Computed values

We ran r2SCAN ΔSCF on r2SCAN+rVV10 geometries on an O atom (bonded to C, and to Hf of the surface) of intact adsorbed HCOOH on amorphous HfO2 with 6.7 OH per nm² (coverage 0.84 per nm²) (remark: its lab check passed, but had no case like this; one small patch, and a learned potential made the glass; at best metastable, as a reacted form is lower; less sure, as electrons probably drifted into a level that the hole pulls down) and found that its O 1s BE (vs. E$_{vac}$ of the adsorbate-free surface, one-point calibration to experiment) is 537.60 eV, its O 1s core-level shift with respect to the substrate line is 3.25 eV and its ΔBE_final(O 1s) vs. substrate peak is 1.39 eV.
We ran PBEsol ΔSCF on r2SCAN+rVV10 geometries on an O atom (in C4H11O2Si; bonded to H and Si; accepting an H bond from O, donating an H bond to O) of the adsorbed product of the step O-Si(nPr)(OMe)2* + H2O → O-Si(nPr)(OH)(OMe)* + MeOH (earlier: Si(nPr)(OMe)3 binds at O-H and loses OMe as MeOH) on amorphous SiO$_2$ surface at a coverage of 4.1 OH per nm² (0.69 nm⁻² coverage) (remark: its lab check passed, but had no case like this; one small patch, and a learned potential made the glass; the surface is metastable, as it has a lower form; the product may have lower forms) and found that its O 1s BE (vs. E$_{vac}$ of the adsorbate-free surface, one-point calibration to experiment) is 538.03 eV and its O 1s core-level shift with respect to the substrate line is -0.13 eV.
We ran PBEsol ΔSCF on r2SCAN+rVV10 geometries on a surface O atom (bonded to 2 Al, and to Si of the adsorbate; 0.3 Å above the adsorbate-free surface's top heavy atom) beside reacted SiH3(NEt2) (split into C4H12NSi (on Al and O) and H (on Al)) on bare, unpassivated (0001) surface of the α polymorph of Al$_2$O$_3$ (0.73 nm⁻² coverage) (remark: its lab check passed, but had no case like this; other products may be lower) and found that its O 1s BE (vs. E$_{vac}$ of the adsorbate-free surface, one-point calibration to experiment) is 536.95 eV and its O 1s core-level shift with respect to the substrate line is 1.48 eV.
We ran r2SCAN ΔSCF on r2SCAN+rVV10 geometries on an O atom (in C4H11OSi; bonded to C and Si) of reacted SiMe3(OEt) (split into C4H11OSi (on Ru) and CH3 (on Ru)) on clean Ru(0001) (0.99 nm⁻² coverage) (remark: its lab check passed, but had no case like this; other products may be lower) and found that its O 1s BE (vs. E$_F$, one-point calibration to experiment) is 531.30 eV.
We ran PBEsol ΔSCF on r2SCAN+rVV10 geometries on an O atom (bonded to C, and to Mo of the surface) of intact adsorbed tricarbonyl(2,3-dimethylbutadiene)ruthenium on clean Mo(110) (0.89 nm⁻² coverage) (remark: its lab check passed, but had no case like this; at best metastable, as a reacted form is lower) and found that its O 1s BE (vs. E$_F$, one-point calibration to experiment) is 530.93 eV.
We ran PBEsol ΔSCF on r2SCAN+rVV10 geometries on a surface O atom (bonded to 4 Ga; 2.9 Å below the surface's top heavy atom; one of 4 alike) of fluorinated β-Ga2O3(010), with 2.9 terminal F and 8.7 bridging F per nm² (remark: its lab check passed, but had no case like this; the surface is metastable, as it has a lower form) and found that its E$_B$(O 1s) (E$_{vac}$ = 0, calibrated to one experimental line) is 538.21 eV and its O 1s core-level shift with respect to the substrate line is 0.31 eV.
We ran r2SCAN ΔSCF on r2SCAN+rVV10 geometries on a surface O atom (bonded to Zn and 2 Ga, and to Zn of the adsorbate; 0.6 Å below the adsorbate-free surface's top heavy atom) beside the adsorbed product of the step O-H* + ZnEt2 → O-ZnEt* + C2H6 on amorphous InGaZnO$_4$ surface at a coverage of 6.9 OH per nm² (0.86 nm⁻² coverage) (remark: its lab check passed, but had no case like this; one small patch, and a learned potential made the glass; the surface is metastable, as it has a lower form; the product may have lower forms) and found that its O 1s BE (vs. E$_{vac}$ of the adsorbate-free surface, one-point calibration to experiment) is 535.36 eV, its O 1s core-level shift with respect to the substrate line is 0.81 eV, its initial-state contribution to the substrate-referenced oxygen 1s binding-energy shift is 0.47 eV and its ΔBE_final(O 1s) vs. substrate peak is 0.34 eV.
We ran r2SCAN ΔSCF on r2SCAN+rVV10 geometries on an O atom (bonded to C, and to Mg of the surface) of intact adsorbed HCOOH on clean MgO(100) (0.71 nm⁻² coverage) (remark: at best metastable, as a reacted form is lower) and found that its O 1s BE (vs. E$_{vac}$ of the adsorbate-free surface, one-point calibration to experiment) is 535.08 eV, its O 1s core-level shift with respect to the substrate line is 1.20 eV, its initial-state contribution to the substrate-referenced oxygen 1s binding-energy shift is 0.42 eV and its ΔBE_final(O 1s) vs. substrate peak is 0.78 eV.
We ran HSE06 ΔSCF on r2SCAN+rVV10 geometries on an O atom (bonded to C, and to Si of the surface; accepting an H bond from O) of intact adsorbed acetylacetone (enol) on bare β-Si$_3$N$_4$ (0001) surface (0.67 nm⁻² coverage) (remark: its lab check passed, but had no case like this; the surface is metastable, as it has a lower form; at best metastable, as a reacted form is lower) and found that its O 1s BE (vs. E$_{vac}$ of the adsorbate-free surface, one-point calibration to experiment) is 538.05 eV.
We ran PBEsol ΔSCF on r2SCAN+rVV10 geometries on an O atom (in ClMoO2; bonded to Mo) of the adsorbed product of the step MoO2Cl2 → MoO2Cl* + Cl* on TiO$_2$(101) (anatase, clean surface) (0.86 nm⁻² coverage) (remark: its lab check passed, but had no case like this; the product may have lower forms) and found that its O 1s BE (vs. E$_{vac}$ of the adsorbate-free surface, one-point calibration to experiment) is 536.81 eV and its O 1s core-level shift with respect to the substrate line is 1.14 eV.
When an O atom (bonded to C, and to Ir of the surface) of intact adsorbed Mo(CO)6 on (2×2)-O_fcc/Ir(111) at θ_O = 0.25 (0.98 nm⁻² coverage) is calculated with PBEsol ΔSCF on r2SCAN+rVV10 geometries (remark: its lab check passed, but had no case like this; partly dissociated, with a bond stretched by over 18%; at best metastable, as a reacted form is lower; a bond of the surface opens), the O 1s BE (vs. E$_F$, one-point calibration to experiment) is 531.81 eV.